First-principles data

According to r2SCAN+rVV10 shifted to the HSE06 gap, tetragonal S5SnSr4 [I4, #79] has a n_o(589 nm) of 2.48 and an index of refraction along c at a wavelength of 589 nm of 2.69.

At the r2SCAN shifted to the HSE06 gap level, KBCF6 [P21/c] shows a n (E ∥ b, λ = 589 nm) of 1.37, a n (λ = 589 nm, E at 36° to c) of 1.38 and a 589 nm refractive index along an indicatrix axis inclined at 49° to a of 1.39.

At the r2SCAN+rVV10 shifted to the HSE06 gap level, monoclinic C4H4O2 [P21, #4] shows a 589 nm refractive index along an indicatrix axis inclined at 35° to a of 1.47, a n (E ∥ b, λ = 589 nm) of 1.83 and a n (λ = 589 nm, E at 23° to c) of 1.85.

According to r2SCAN+U shifted to the HSE06 gap, KMgMoF6 [Imma] has an index of refraction along a at a wavelength of 589 nm of 1.47, a n (E ∥ b, λ = 589 nm) of 1.46 and an index of refraction along c at a wavelength of 589 nm of 1.45.

According to r2SCAN+rVV10 shifted to the HSE06 gap, tetragonal Rb4S4Zr [P42/nmc, #137] has a n_o(589 nm) of 1.97 and an index of refraction along c at a wavelength of 589 nm of 1.99.

According to r2SCAN shifted to the HSE06 gap, orthorhombic Ba5F2HfN4 [Amm2, #38] has an index of refraction along a at a wavelength of 589 nm of 2.57, a n (E ∥ b, λ = 589 nm) of 2.66 and an index of refraction along c at a wavelength of 589 nm of 2.41.

At the r2SCAN+rVV10 shifted to the HSE06 gap level, monoclinic LiRbTe3Zr [P21/m, #11] shows a 589 nm refractive index along an indicatrix axis inclined at 18° to a of 2.94, a n (E ∥ b, λ = 589 nm) of 3.66 and a n (λ = 589 nm, E at 38° to c) of 3.89.

According to r2SCAN shifted to the HSE06 gap, rhombohedral O6RuSr4 [R-3c, #167] has a n_o(589 nm) of 2.16 and an index of refraction along c at a wavelength of 589 nm of 2.18.